DFT results

With r2SCAN meta-GGA, we obtain for the chlorine-chlorine pair (Cl_Te–Cl_Te) in zinc-blende CdTe (remark: the host may rearrange around Cl_Te–Cl_Te(0)) a metastable charge-state transition level (0/+1) referenced to the VBM of 0.75 eV.

Calculations on the silicon-silicon pair (Si_Hf–Si_Hf) in monoclinic HfO₂ with HSE06 hybrid DFT yield a metastable charge-state transition level (-1/0) referenced to the VBM of 4.89 eV, a metastable charge-state transition level (-1/0) under the CBM of 0.80 eV, a metastable charge-state transition level (-2/-1) referenced to the VBM of 4.72 eV, a metastable charge-state transition level (-2/-1) under the CBM of 0.97 eV, a metastable charge-state transition level (-3/-2) referenced to the VBM of 5.56 eV and a metastable charge-state transition level (-3/-2) under the CBM of 0.13 eV.

With HSE06 hybrid DFT, we obtain for the tellurium-vacancy pair (Te_P–V_P) in cubic GaP (remark: Te_P–v_P can rearrange into a lower defect) a metastable charge-state transition level (+1/+2) referenced to the VBM of 0.95 eV, a metastable charge-state transition level (+1/+2) under the CBM of 1.29 eV, a metastable charge-state transition level (0/+1) referenced to the VBM of 0.66 eV and a metastable charge-state transition level (0/+1) under the CBM of 1.58 eV.

Calculations on a hafnium–oxygen divacancy (V_Hf–V_O) in tetragonal HfSiO₄ [I4₁/amd] with HSE06 hybrid DFT yield a metastable charge-state transition level (0/+1) referenced to the VBM of 1.12 eV, a metastable charge-state transition level (0/+1) under the CBM of 6.12 eV, a metastable charge-state transition level (-1/0) referenced to the VBM of 1.87 eV, a metastable charge-state transition level (-1/0) under the CBM of 5.37 eV, a metastable charge-state transition level (-2/-1) referenced to the VBM of 1.57 eV and a metastable charge-state transition level (-2/-1) under the CBM of 5.68 eV.

Calculations on the sulfur-silicon pair (S_O–Si_Ga) in β-Ga₂O₃ [C2/m] with HSE06 hybrid DFT (remark: S_O–Si_Ga(+7) may not be converged; the host may rearrange around S_O–Si_Ga(+7)) yield a metastable charge-state transition level (+6/+7) referenced to the VBM of 0.93 eV and a metastable charge-state transition level (+6/+7) under the CBM of 3.25 eV.

Calculations on Ga on Al's site in α-Al2O3 [R-3c] with r2SCAN meta-GGA (remark: some electrons of Ga_Al(-2) may be the host's own) yield a metastable charge-state transition level (-2/-1) referenced to the VBM of 6.47 eV.

With HSE06 hybrid DFT, we obtain for the hydrogen-oxygen pair (Hᵢ–Oᵢ) in Si-I a metastable charge-state transition level (0/+1) referenced to the VBM of 0.97 eV, a metastable charge-state transition level (0/+1) under the CBM of 0.17 eV, a metastable charge-state transition level (-1/0) referenced to the VBM of 0.45 eV and a metastable charge-state transition level (-1/0) under the CBM of 0.70 eV.

With PBE0, we obtain for Ge on Y's site next to Ge on Y's site in cubic Y2O3 [Ia-3] a metastable charge-state transition level (-3/-2) referenced to the VBM of 5.61 eV.

With HSE06 hybrid DFT, we obtain for the germanium-oxygen pair (Ge_La–Oᵢ) in hexagonal La₂O₃ (remark: some electrons of Ge_La–O_i(-5) may be the host's own; the host may rearrange around Ge_La–O_i(-5)) a metastable charge-state transition level (-5/-4) referenced to the VBM of 4.32 eV and a metastable charge-state transition level (-5/-4) under the CBM of 0.99 eV.

Calculations on P on C's site next to Sn on C's site in C [Fd-3m] with r2SCAN meta-GGA yield a metastable charge-state transition level (0/+1) referenced to the VBM of 3.59 eV.

Calculations on the aluminum-tantalum pair (Al_Hf–Ta_Hf) in monoclinic ordered Hf₀.₅Zr₀.₅O₂ [Pc] (ordered alloy) with HSE06 hybrid DFT yield a metastable charge-state transition level (-3/-2) referenced to the VBM of 5.29 eV and a metastable charge-state transition level (-3/-2) under the CBM of 0.29 eV.

With HSE06 hybrid DFT, we obtain for the carbon-phosphorus pair (C_N–P_Si) in beta-Si₃N₄ (remark: some electrons of C_N–P_Si(-4) may be the host's own; C_N–P_Si(-4) may not be converged) a metastable charge-state transition level (-4/-3) referenced to the VBM of 5.30 eV and a metastable charge-state transition level (-4/-3) under the CBM of 0.48 eV.

Calculations on the arsenic-carbon pair (As_Si–C_O) in low quartz (SiO₂) with r2SCAN meta-GGA (remark: As_Si–C_O can rearrange into a lower defect) yield a metastable charge-state transition level (-2/-1) referenced to the VBM of 6.56 eV.

Calculations on the nitrogen-vacancy pair (N_O–V_In) in bixbyite In₂O₃ [Ia3̄] with r2SCAN meta-GGA yield a metastable charge-state transition level (+3/+4) referenced to the VBM of 0.67 eV, a metastable charge-state transition level (+2/+3) referenced to the VBM of -0.34 eV, a metastable charge-state transition level (+1/+2) referenced to the VBM of 1.54 eV and a metastable charge-state transition level (0/+1) referenced to the VBM of 1.55 eV.

Calculations on a carbon-on-boron substitution (C_B) in cubic BN [F4̄3m] with HSE06 hybrid DFT yield a metastable charge-state transition level (0/+1) referenced to the VBM of 5.28 eV, a metastable charge-state transition level (0/+1) under the CBM of 0.52 eV, a metastable charge-state transition level (-1/0) referenced to the VBM of 5.02 eV and a metastable charge-state transition level (-1/0) under the CBM of 0.77 eV.

Calculations on the germanium-scandium pair (Ge_Zr–Sc_Zr) in baddeleyite (ZrO₂) with r2SCAN meta-GGA yield a metastable charge-state transition level (-2/-1) referenced to the VBM of 3.29 eV and a metastable charge-state transition level (-3/-2) referenced to the VBM of 3.06 eV.

Calculations on the nitrogen-hydrogen pair (N_O–Hᵢ) in cubic Sc₂O₃ [Ia3̄] with HSE06 hybrid DFT yield a metastable charge-state transition level (0/+1) referenced to the VBM of 0.98 eV, a metastable charge-state transition level (0/+1) under the CBM of 4.71 eV, a metastable charge-state transition level (-2/-1) referenced to the VBM of 3.50 eV and a metastable charge-state transition level (-2/-1) under the CBM of 2.20 eV.

With HSE06 hybrid DFT, we obtain for the sodium-hydrogen pair (Na_Mg–Hᵢ) in cubic MgO [Fm3̄m] a metastable charge-state transition level (-1/0) referenced to the VBM of 6.20 eV, a metastable charge-state transition level (-1/0) under the CBM of 0.34 eV, a metastable charge-state transition level (-2/-1) referenced to the VBM of 4.60 eV and a metastable charge-state transition level (-2/-1) under the CBM of 1.94 eV.

Calculations on the arsenic-hydrogen pair (As_Ga–Hᵢ) in ZB GaAs with HSE06 hybrid DFT yield a metastable charge-state transition level (0/+1) referenced to the VBM of 1.12 eV, a metastable charge-state transition level (0/+1) under the CBM of 0.23 eV, a metastable charge-state transition level (-1/0) referenced to the VBM of 1.10 eV and a metastable charge-state transition level (-1/0) under the CBM of 0.25 eV.

With r2SCAN meta-GGA, we obtain for the oxygen-vacancy pair (O_N–V_N) in wurtzite AlN [P6₃mc] a metastable charge-state transition level (+2/+3) referenced to the VBM of -0.09 eV.

With HSE06 hybrid DFT, we obtain for the chlorine-oxygen pair (Cl_C–Oᵢ) in 4H-SiC [P6₃mc] a metastable charge-state transition level (+2/+3) referenced to the VBM of 1.90 eV and a metastable charge-state transition level (+2/+3) under the CBM of 1.24 eV.

With HSE06 hybrid DFT, we obtain for the aluminum-fluorine pair (Al_Ge–F_O) in α-quartz GeO₂ (remark: Al_Ge–F_O(-2) is lower with its parts further apart) a metastable charge-state transition level (-2/-1) referenced to the VBM of 5.22 eV and a metastable charge-state transition level (-2/-1) under the CBM of 0.24 eV.

Calculations on the fluorine-vacancy pair (F_O–V_O) in zircon-type ZrSiO₄ with HSE06 hybrid DFT yield a metastable charge-state transition level (-1/0) referenced to the VBM of 5.36 eV and a metastable charge-state transition level (-1/0) under the CBM of 1.09 eV.